Crystal & Symmetry & System & Theory & Remark & Result \\
\hline
rutile SnO2 & P42/mnm & Ga on Sn's site, charge +1, spin 1, about C2v symmetry, nucleus: Sn with 6 O at 2.06 to 2.07 Å, 4.68 Å from the atom with the most spin, mean of 2 alike & DD-PBE0 on HSE06 geometries & the isotropic part lacks core polarization & a_iso(¹¹⁹Sn) 6.42 MHz; anisotropic ¹¹⁹Sn hyperfine coupling constant b (A∥ = a + 2b) 0.15 MHz \\
GaAs & - & Sb_Ga center, charge +2, no free-carrier scattering, 1e20 defects/cm³ & r2SCAN + T-matrix and Boltzmann transport & this method missed its lab check on dopants that give free carriers; the defect's scattering is probably a little low; the change in the bonds probably reaches beyond the atoms calculated & average rate of phonon scattering by defects at 0.5 THz from bond-stiffness changes alone 0.0052 ns⁻¹; average rate of phonon scattering by defects at 1 THz from bond-stiffness changes alone 0.10 ns⁻¹; average rate of phonon scattering by defects at 1.5 THz from bond-stiffness changes alone 0.69 ns⁻¹; average rate of phonon scattering by defects at 2 THz from bond-stiffness changes alone 9.3 ns⁻¹; average rate of phonon scattering by defects at 3 THz from bond-stiffness changes alone 15 ns⁻¹; average rate of phonon scattering by defects at 4 THz from bond-stiffness changes alone 2.3 ns⁻¹ \\